DFT results

At the r²SCAN+rVV10 level, the reaction O-Zr(NEtMe)3* + H2O → O-Zr(NEtMe)2(OH)* + HNEtMe (co-reactant's ligand exchange; following O-H* + Zr(NEtMe)4 → O-Zr(NEtMe)3* + HNEtMe; the grafted Zr is bonded to one O and one OH of the surface) on a-Ta₂O₅ with 4.7 OH/nm² (1.27 nm² cell) (remark: one patch of a glass that a learned potential made; other bonds change too; the saddle covers only a later part of the step) shows a TS distance between the Zr and O atoms that become bonded of 2.21 Å, a TS distance between the H and O atoms that become bonded of 1.26 Å, a TS distance between the H and N atoms that become bonded of 1.03 Å, a TS bond length of the shorter of the two O–H bonds that are cleaved of 1.16 Å, a TS bond length of the longer of the two O–H bonds that are cleaved of 1.87 Å and a TS bond length of the Zr–N bond that is cleaved of 2.37 Å.